Simulation summary

| Formula | Symmetry | System | Method | Remark | Result |
|---|---|---|---|---|---|
| 2H-BaNiO3 | - | - | r2SCAN+U+rVV10 | - | B0 104 GPa |
| RaLu2O4 | Cmcm, #63 | - | PBE0 | without LO-TO splitting | highest-frequency Γ mode without LO–TO splitting 585 1/cm |
| wolframite NiWO4 | - | - | Boltzmann equation in r2SCAN | without scattering by spins | max/min LTC anisotropy at 300 K (DFT-r2SCAN + BTE) 1.73; lowest principal lattice thermal conductivity at 300 K from the phonon Boltzmann equation with r2SCAN force constants 7.06 W/mK; isotropic average of the lattice thermal conductivity tensor at 300 K (Boltzmann transport, r2SCAN meta-GGA) 9.28 W/mK |
| Ga4GeSb2Te | I-42m, #121 | temperature: 600, bands: hse06, carriers: electrons, doping: 19 | r2SCAN's bands fitted to HSE06's (with spin-orbit coupling) | - | HSE06+SOC band gap of the bands used 0.74 eV |